DFT results

[SevenNet-l3i5 (machine-learned potential)] FeCo2Ni in P-6m2: mean atomic volume = 10.7 Å3/atom
[r2SCAN] stannite Cu2CdGeSe4 in I-42m, (001)-plane biaxial strain: -1.2%: mean atomic volume = 22.9 Å3/atom
[PBEsol] KBiHfTiO6 in F-43m: mean atomic volume = 12.6 Å3/atom
[vdW-DF] Ti2PdZn in P4/mmm, -2% biaxial strain in the (001) plane: mean atomic volume = 16.2 Å3/atom
[PBE] B2 PtAl: mean atomic volume = 14.8 Å3/atom
[PBEsol] hafnium niobium molybdenum nitride HfNb2MoN4 in P2/m, (001)-plane biaxial strain: +3%: mean atomic volume = 11.1 Å3/atom
[TPSS] W-Mo compound W3Mo2 in Fmmm: mean atomic volume = 15.9 Å3/atom
[PBE+D3(BJ)] SnSeTe in P3m1, (0001)-plane biaxial strain: -2%: mean atomic volume = 27.1 Å3/atom